First-principles data

Q: What does hybrid DFT (HSE06) give for a Tc dopant on a Ga site in alpha-GaN (charge +1, spin 1/2, about Cs symmetry, nucleus: Ga with 4 N at 1.94 to 1.98 Å, 3.26 Å from the atom with the most spin) (remark: the isotropic part lacks core polarization)?
A: The isotropic ⁶⁹Ga hyperfine coupling a is 46.7 MHz and the axial ⁶⁹Ga hyperfine coupling b (A∥ = a + 2b) is 4.37 MHz.